Calculated properties

DFT (LDA) gives Co2C (cobalt carbide) (Pnnm, orthorhombic) a density of states within about 0.2 eV of the Fermi level of 0.881 states/eV per atom. DFT (LDA) predicts that Li2Pb (Fd-3m) has a density of states within about 0.2 eV of the Fermi level of 0.449 states/eV per atom.